Calculated properties

According to DFT (r2SCAN), Y substitution for Hf at the (100) twin boundary in m-HfO₂ (most stable site, charge -1, one solute atom per 1.10 nm²) (remark: no finite-size charge correction) has a distance from the Y solute to the nearest O atom of 2.17 Å, a net atomic charge of the Y solute (Bader) of 2.24 e and a Voronoi atomic volume of segregated Y of 10.9 Å3.